r2SCAN meta-GGA predicts that the (010) surface of MnFe4Ni [Amm2] (4.2 Å film) has a net magnetization of 2.74 μB per atom.
HLE17 gives La6NO5 [C2/m] a D(E) averaged from about 0.4 eV below to about 0.4 eV above EF of 0.976 states/eV per atom.
DFT (PBEsol) gives CdYCu [P-62m] a heat of formation of -0.33 eV atom⁻¹.
rev-vdW-DF2 predicts that the (11-20) facet of TiNb2N3 [P-6m2] (film thickness 8.7 Å) has a D(E) averaged from about 0.2 eV below to about 0.2 eV above EF of 0.593 states/eV per atom.
r2SCAN meta-GGA gives Ca4RhAg3 [R-3m] a D(E) averaged from about 0.2 eV below to about 0.2 eV above EF of 0.470 states/eV per atom.
DFT-LDA predicts that the (110) facet of ZrCoNiSn [F-43m] (film thickness 4.4 Å) (remark: doubtful: it includes the strain energy of another functional's geometry) has a γ_surf of 1.74 J/m2.
rVV10 gives the neutral point defect V_I (site 1 of 2) in NbOBrI2 [C2] (30 atoms/cell) a net spin magnetisation per cell of 1 μ_B.
r2SCAN meta-GGA gives TiNb3C2N2 [I4/mmm] a volume per atom of 10.7 Å^3/atom.
r2SCAN meta-GGA predicts that the (111) facet of NbW [Fd-3m] (film thickness 14.8 Å) has a γ_surf of 3.08 J/m2.
r2SCAN meta-GGA predicts that N substituting for O in Eu2OI2 [Ibam] (1 in 6) (remark: doubtful: the run may have ended in a false, metastable or unconverged electronic or spin state) has an energy of substitution of 3.77 eV.
DFT (PBEsol) predicts that Sc2SbSe [Pmmn] has a bulk modulus B of 77 GPa.
N12-SX gives the (10-11) facet of Rb2HfCl6 [R-3] (film thickness 11.6 Å) a calculated band-gap energy of 5.69 eV.
HSE06 hybrid DFT predicts that Ca4Bi2Sb [I-42d] has a D(E) averaged from about 0.4 eV below to about 0.4 eV above EF of 0.502 states/eV per atom.
r2SCAN+SOC gives the (001) facet of PbS2 [Pa-3] (film thickness 10.3 Å) a conduction band minimum below the vacuum level of 3.51 eV.
HSE06 hybrid DFT predicts that Sn6Se2S3 [C2] (remark: doubtful: it includes the strain energy of another functional's geometry) has a heat of formation of -0.23 eV atom⁻¹.
HSE06 hybrid DFT gives La4SOSe4 [Amm2] a calculated band-gap energy of 1.16 eV.